AuSnSb (F-43m) by DFT-r2SCAN -> lattice constant a 6.789 Å
tetragonal AgCaAsO4 (I-4) by DFT-r2SCAN -> lattice constant a 5.648 Å, lattice constant c 7.820 Å
monoclinic PtRh2LaB (P2/m) by DFT-r2SCAN -> lattice constant a 4.254 Å, lattice constant b 4.320 Å, lattice constant c 4.318 Å
W4C3 (I4/mmm), N substituting for C (site 2 of 2), 1 in 15 by DFT-r2SCAN -> lattice constant a 4.315 Å, lattice constant c 8.478 Å, mean distance from the doped site to its 6 nearest neighbours 2.218 Å, change in volume per atom -0.128 %